r2SCAN meta-GGA predicts that Ir6Zn5Si (space group Immm) has an enthalpy of formation of -0.34 eV atom⁻¹. r²SCAN+rVV10 gives CuC3N7H4 (space group P-1) an enthalpy of formation of 0.24 eV atom⁻¹. r²SCAN+U+rVV10 predicts that LiNi3O4 (space group C2/m) has an enthalpy of formation of -1.36 eV atom⁻¹. r2SCAN meta-GGA gives Gd2Te4O11 (space group C2/c) an enthalpy of formation of -1.96 eV atom⁻¹. r2SCAN meta-GGA predicts that Ca7PbMo8O32 (space group I-4) has an enthalpy of formation of -2.65 eV atom⁻¹. r2SCAN meta-GGA predicts that A15 Ti3Pd has an enthalpy of formation of -0.35 eV atom⁻¹. r2SCAN meta-GGA gives TiRh4 (space group I4/m) an enthalpy of formation of -0.47 eV atom⁻¹. r2SCAN meta-GGA gives Pd2S (space group Pnma) an enthalpy of formation of -0.15 eV atom⁻¹.